Calculated properties

| formula | space group | case | theory | remark | surface energy [J/m^2] |
|---|---|---|---|---|---|
| (100)-oriented tetragonal Hf2Ni2Au surface | P4/mbm | film thickness 6.9 Å | LDA | doubtful: it includes the strain energy of another functional's geometry | 2.39 |
| MnRuCoSi | F-43m | (110) surface, 8.1 Å film | PBEsol | - | 2.40 |
| (11-20)-oriented rhombohedral Mg8ScPt6 surface | R-3 | film thickness 7.7 Å | HSE06 | doubtful: it includes the strain energy of another functional's geometry | 1.32 |
| (110)-oriented tetragonal Pt5Au surface | P4/mmm | film thickness 3.9 Å | PBEsol | - | 2.09 |
| (11-20)-oriented hexagonal KPbP surface | P6_3mc | film thickness 6.2 Å | HSE06 | - | 0.40 |
| (010)-oriented monoclinic In2GaP2As surface | Cm | film thickness 6.1 Å | PBEsol | - | 0.71 |
| (010)-oriented orthorhombic TaVWSi6 surface | Fmm2 | film thickness 7.9 Å | r2SCAN+D3(BJ)-ATM | doubtful: it includes the strain energy of another functional's geometry | 2.45 |
| Cr2Pd6Ni | Fmmm | (010) surface, 11.1 Å film | r2SCAN | not the ground state; doubtful | 1.43 |
| (100)-oriented orthorhombic strontium arsenide surface | Immm | film thickness 9.1 Å | r2SCAN+SOC | doubtful: it includes the strain energy of another functional's geometry | 0.76 |
| (11-20)-oriented rhombohedral TiCo2Al2 surface | R3m | film thickness 5.5 Å | PET-OMat-S (machine-learned potential) | doubtful: the cells may differ in a second way, such as a distortion that only some of them made, so their differences needn't come from the stated change | 1.48 |
| (11-20)-oriented trigonal PtNi3Cu2Al4 surface | P3m1 | film thickness 8.0 Å | PET-OMat-S (machine-learned potential) | - | 1.45 |
| ScBiO3 | Pnma | (100) surface, 5.8 Å film | SevenNet-l3i5 (machine-learned potential) | - | 0.69 |
| (100)-oriented monoclinic Ta4Mo3 surface | C2/m | film thickness 10.1 Å | vdW-DF3-opt1 | doubtful: it includes the strain energy of another functional's geometry | 3.18 |
| Rh5Pt2 | I4/mmm | (100) surface, 6.7 Å film | r2SCAN+SOC | doubtful: it includes the strain energy of another functional's geometry | 2.42 |
| Ta2Co | I4/mcm | (100) surface, 6.1 Å film | PBEsol | - | 3.25 |
| (100)-oriented monoclinic InGa3Al2As6 surface | C2 | film thickness 12.1 Å | PET-OMat-S (machine-learned potential) | - | 0.61 |
| (001)-oriented orthorhombic HfPdAu2 surface | Pmmn | film thickness 20.0 Å | HSE06 | doubtful: it includes the strain energy of another functional's geometry | 1.42 |
| (11-20)-oriented trigonal CsTiO6I surface | P312 | film thickness 5.2 Å | vdW-DF2 | doubtful: it includes the strain energy of another functional's geometry | 0.48 |
| PbO2 | Pnma | (100) surface, 8.1 Å film | MS-B86bl | doubtful: it includes the strain energy of another functional's geometry | 0.36 |
| (001)-oriented orthorhombic CoPd2 surface | Immm | film thickness 12.1 Å | EAM (force field) | - | 1.88 |
| (101)-oriented tetragonal Mg4GaSn surface | P4/mmm | film thickness 11.4 Å | r2SCAN | - | 0.63 |
| (100)-oriented monoclinic YAgS2 surface | P2/m | film thickness 13.0 Å | PBEsol | - | 0.36 |
| (100)-oriented orthorhombic TaNbWSi6 surface | Fmm2 | film thickness 6.9 Å | r2SCAN | - | 2.21 |
| Ba2Pt | R-3m | (11-20) surface, 6.8 Å film | PBEsol | - | 0.55 |
| HfZrAsP | P-3m1 | (11-20) surface, 9.2 Å film | vdW-DF3-opt2 | doubtful: it includes the strain energy of another functional's geometry | 1.95 |
| VMo2 | Cmcm | (010) surface, 6.5 Å film | PET-OMAD-S (machine-learned potential) | - | 3.05 |
| (10-10)-oriented hexagonal Ca3Sn surface | P6_3/m | film thickness 12.4 Å | vdW-DF3-opt1 | doubtful: it includes the strain energy of another functional's geometry | 0.78 |
| (11-20)-oriented hexagonal ScMoC2 surface | P6_3/mmc | film thickness 7.8 Å | PET-MAD-S 1.6 (machine-learned potential) | - | 2.95 |
| (110)-oriented tetragonal Sr2MgAg surface | P4/mmm | film thickness 8.3 Å | PET-OMat-S (machine-learned potential) | - | 0.41 |
| (010)-oriented orthorhombic TlGeI3 surface | Pnma | film thickness 6.5 Å | PET-OMat-S (machine-learned potential) | - | 0.10 |
| (11-20)-oriented rhombohedral LaTlSeTe surface | R3m | film thickness 6.7 Å | PET-MAD-S 1.6 (machine-learned potential) | - | 0.62 |
| (010)-oriented monoclinic YZr5N6 surface | C2/m | film thickness 4.9 Å | LDA | doubtful: it includes the strain energy of another functional's geometry | 3.42 |